fluorinated bixbyite In2O3(111), with 3.4 bridging F per nm², Cl atom (bonded to In of the surface) of reacted HCl (split into Cl (on In) and H (on O)), coverage 0.56 per nm²; r2SCAN+rVV10 (remark: other products may be lower); bond length between adsorbate Cl and surface In 2.63 angstrom; height h above the top non-H atom of the adsorbate-free slab 0.3 angstrom